Calculated properties

MoW (Cmmm), +1% uniaxial strain along [001]; PBEsol; first-shell W bond distance (max.): 2.742 Å; average strain perpendicular to the loading direction: -0.303 %